Calculated properties

formula; functional; remark; segregation energy from its most stable site in bulk Ir (negative if bound) [eV]
Cu diffusion along the Σ5 (310)[001] symmetric tilt grain boundary in fcc Ir; DFT-r2SCAN; this method missed its lab check; -0.25